First-principles data

- tetragonal Co₈Pt [#139]: r2SCAN+rVV10 D(E) averaged from about 0.2 eV below to about 0.2 eV above EF 0.754 states/eV per atom, spin polarization near the Fermi level -66.23 %, maximum site-projected spin moment 1.973 Bohr magnetons
- tetragonal Co₄Ga₃Mg [#123]: HSE06 D(E) averaged from about 0.2 eV below to about 0.2 eV above EF 0.175 states/eV per atom, G_VRH 114.3 GPa, Hill Young's modulus EH 282.3 GPa, elastic stiffness constant C11 339.7 GPa, elastic stiffness constant C12 83.22 GPa, elastic stiffness constant C13 112.7 GPa
- tetragonal Mo₃Pt₅ [#123]: PBEsol lowest optical-branch frequency at the BZ center (negative for an imaginary mode) 44.69 cm-1
- trigonal CdO₂S₂Sr₂Zn [#156]: rVV10 CBM effective mass 0.23 m0